Simulation summary

- c-BN, hydrogen–hydrogen complex (H$_{i}$–H$_{i}$), charge +1, spin 1/2, about C3v symmetry, nucleus: N with 1 H at 0.98 Å and 3 B at 1.54 Å, 3.71 Å from the atom with the most spin: DD-PBE0 on HSE06 geometries (remark: this charge is never the stable one) ¹⁴N Fermi contact hyperfine constant 5.70 MHz, ¹⁴N dipolar HFCC A$_{dip}$ (A∥ = A$_{iso}$ + 2A_dip) 1.37 MHz, ¹⁴N quadrupole coupling constant e²qQ/h 1.52 MHz, atomic spin population (Voronoi partitioning) 0.018 electrons
- wurtzite GaN in P63mc, Si on Ga's site next to interstitial N, charge +1, spin 1/2, about Cs symmetry, nucleus: N with 4 Ga at 1.92 to 1.95 Å, 2.85 Å from the atom with the most spin, mean of 2 alike: HSE06 ¹⁴N Fermi contact hyperfine constant 4.40 MHz, ¹⁴N dipolar HFCC A$_{dip}$ (A∥ = A$_{iso}$ + 2A_dip) 1.23 MHz, ¹⁴N quadrupole coupling constant e²qQ/h -0.66 MHz, EFG asymmetry parameter η 0.52, atomic spin population (Voronoi partitioning) 0.021 electrons, integrated s spin density inside the atomic PAW sphere 0.002 electrons
- β-Si$_3$N$_4$, germanium–phosphorus complex (GeSi–PSi), charge 0, spin 1/2, about C1 symmetry, nucleus: N with 2 Si at 1.66 to 1.69 Å and 1 Ge at 1.88 Å, 1.88 Å from the atom with the most spin: r2SCAN on HSE06 geometries (remark: this charge is never the stable one; in a test radical the isotropic part was over 25% off the all-electron value) ¹⁴N Fermi contact hyperfine constant 80.9 MHz, ¹⁴N dipolar HFCC A$_{dip}$ (A∥ = A$_{iso}$ + 2A_dip) 6.71 MHz
- wurtzite AlN, calcium–scandium complex (CaAl–ScAl), charge 0, spin 1/2, about C1 symmetry, nucleus: N with 4 Al at 1.86 to 1.90 Å, 2.79 Å from the atom with the most spin: DD-PBE0 on HSE06 geometries ¹⁴N Fermi contact hyperfine constant 3.53 MHz, ¹⁴N dipolar HFCC A$_{dip}$ (A∥ = A$_{iso}$ + 2A_dip) 3.17 MHz, ¹⁴N quadrupole coupling constant e²qQ/h 0.09 MHz, atomic spin population (Voronoi partitioning) 0.055 electrons
- Ge-I, nitrogen–oxygen complex (N$_{Ge}$–O$_{i}$), at the measured lattice, charge 0, spin 1/2, about C1 symmetry, nucleus: N with 3 Ge at 1.92 to 1.97 Å, part of the defect, 3.03 Å from the atom with the most spin: DD-PBE0 on HSE06 geometries ¹⁴N Fermi contact hyperfine constant 39.2 MHz, ¹⁴N dipolar HFCC A$_{dip}$ (A∥ = A$_{iso}$ + 2A_dip) 3.60 MHz, ¹⁴N quadrupole coupling constant e²qQ/h -3.40 MHz, atomic spin population (Voronoi partitioning) 0.093 electrons
- sinoite (Si$_2$N$_2$O), chromium-for-silicon substitution (CrSi), charge -2, spin 2, about C1 symmetry, nucleus: N with 2 Si at 1.65 Å and 1 Cr at 2.02 Å, 2.02 Å from the atom with the most spin: PBEsol on HSE06 geometries ¹⁴N Fermi contact hyperfine constant -3.44 MHz, ¹⁴N dipolar HFCC A$_{dip}$ (A∥ = A$_{iso}$ + 2A_dip) 0.25 MHz, ¹⁴N quadrupole coupling constant e²qQ/h -1.34 MHz, atomic spin population (Voronoi partitioning) 0.054 electrons
- Hf1 O4 Zr1 in Pc, no. 7, nitrogen–nitrogen complex (NO–NO), polar orthorhombic phase, Hf and Zr in alternate (001) planes, charge -1, spin 1/2, on the O site with 2 Hf and 1 Zr at a mean 2.11 Å and the O site with 2 Hf and 2 Zr at a mean 2.19 Å, about C1 symmetry, nucleus: N with 2 Zr at 2.09 to 2.20 Å and 2 Hf at 2.11 to 2.18 Å, part of the defect, 2.84 Å from the atom with the most spin: PBEsol on HSE06 geometries (remark: this charge is never the stable one) ¹⁴N Fermi contact hyperfine constant 5.35 MHz, ¹⁴N dipolar HFCC A$_{dip}$ (A∥ = A$_{iso}$ + 2A_dip) 4.85 MHz, ¹⁴N quadrupole coupling constant e²qQ/h -1.11 MHz, atomic spin population (Voronoi partitioning) 0.098 electrons